Computed values

4H-SiC (P63mc), S on C's site next to interstitial C, on the hexagonal site of C, net spin 1 μB at charge +1 and 0 μB at charge 0, in a metastable form at charge 0 | DD-r²SCAN (remark: such values missed their lab check) | free-to-bound emission linewidth at 0 K (electron capture in charge state +1) 0.31 eV | free-to-bound emission linewidth at 0 K (hole capture in charge state 0) 0.39 eV
monoclinic HfO2 (P2_1/c), nearest-neighbor C_{O}–Vac_{O} pair, at O sites with 4 Hf neighbors (average 2.20 Å) and 3 Hf neighbors (average 2.08 Å), spin moment 0 μB in the 0 charge state and 1 μB in the -1 charge state | r²SCAN (remark: the host also self-traps holes; such values missed their lab check) | free-to-bound emission linewidth at 0 K (hole capture in charge state -1) 0.48 eV